DFT results

La$_{3}$Cu$_{2}$AmO$_{8}$ [P4mm]
functional: r2SCAN meta-GGA
formation enthalpy: -2.8 eV per atom

CaAgZnGe$_{2}$ [I$\bar{4}$m2]
functional: r2SCAN meta-GGA
formation enthalpy: -0.4 eV per atom

Zr$_{6}$P$_{2}$N [C2/m]
functional: r2SCAN meta-GGA
formation enthalpy: -1.3 eV per atom

V$_{3}$Co$_{3}$Ga$_{2}$ [Pn$\bar{3}$m]
functional: r2SCAN meta-GGA
formation enthalpy: -0.3 eV per atom

CuTe3 [R-3m]
functional: r2SCAN+rVV10
formation enthalpy: 0.1 eV per atom

EuIrSi3 [I4mm]
functional: r2SCAN meta-GGA
formation enthalpy: -0.8 eV per atom

Cs2La2US6 [C2/m]
functional: r2SCAN+rVV10
formation enthalpy: -2.1 eV per atom

Sr$_{2}$Pd$_{3}$O$_{8}$ [C2/m]
functional: r2SCAN meta-GGA
formation enthalpy: -1.4 eV per atom

Cu$_{2}$O [Fd$\bar{3}$m]
functional: r2SCAN meta-GGA
formation enthalpy: -0.3 eV per atom
lab value: Cu2O (cuprite, Pn-3m): formation enthalpy -170.7 kJ/mol, or -0.5897 eV/atom (298.15 K)

ordered Cs$_{0.5}$Rb$_{0.5}$Po$_{2}$ [P4/mmm]
functional: r2SCAN+rVV10
formation enthalpy: -0.6 eV per atom

Rb$_{3}$NaTh$_{3}$S$_{8}$ [R$\bar{3}$m]
functional: r2SCAN+rVV10
formation enthalpy: -2.0 eV per atom

Ru$_{2}$ZnSn [Fm$\bar{3}$m]
functional: r2SCAN meta-GGA
formation enthalpy: -0.1 eV per atom

Ni$_{3}$Al$_{2}$ [P6$_{3}$/mmc]
functional: r2SCAN meta-GGA
formation enthalpy: -0.5 eV per atom

Sr$_{3}$ScAl$_{2}$O$_{8}$ [C2/c]
functional: r2SCAN meta-GGA
formation enthalpy: -3.2 eV per atom

MgFe4Sn6 [I-42m]
functional: r2SCAN meta-GGA
formation enthalpy: 0.1 eV per atom

Au4SnSb3 [Pm-3m]
functional: r2SCAN meta-GGA
formation enthalpy: 0.0 eV per atom